- triclinic LuIn2AuO6 (P-1): GGA-PBEsol bulk modulus B_0 136 GPa
- ZnNi2Cu3 (P6/mmm): PET-OMat-S (machine-learned potential) bulk modulus B_0 136 GPa